Calculated properties

BaPt2In(11-20) (space group P6_3/mmc), 11.6 Å thin film by PBEsol -> work function 3.34 eV
Rh2PdSi2(100) (space group P4/mbm), 13.8 Å thin film by HSE06 -> work function 4.72 eV
Ti3Ru4Al, (100)-cut slab, t_film ≈ 9 Å, surface ∥ parent {110}_cubic by HSE06 (remark: doubtful: this k-mesh is coarse for a metal) -> work function 4.55 eV
MgSn5(10-10) (space group P-62m), 14.8 Å thin film by HSE06 -> work function 4.16 eV
VHfNbC3(11-20) (space group P3m1), 4.7 Å thin film by PBEsol -> work function 3.94 eV
CoCrAs2(100) (space group Pmn2_1), 6.9 Å thin film by r²SCAN+rVV10 -> work function 4.82 eV
PtCuAl4(100) (space group C2/m), 20.2 Å thin film by PBEsol -> work function 4.23 eV
Ru2PtCuAl2(110) (space group P4/mmm), 6.4 Å thin film by PBEsol -> work function 4.92 eV
TiNbO4, (110)-cut slab, ~7 Å thick ({100} of the parent tetragonal lattice), outermost O replaced by S by HSE06 -> work function 5.56 eV
Hf2PdCu2 (space group P4/mbm), (100) surface, 3.4 Å film by r²SCAN+D3(BJ)-ATM -> work function 4.00 eV
ScPd5Ag2, (100)-cut slab, ~8 Å thick ({110} of the parent tetragonal lattice), outermost Ag replaced by Au by HSE06 -> work function 4.68 eV
CaYTeSe (space group R3m), (11-20) surface, 6.3 Å film by r2SCAN -> work function 2.66 eV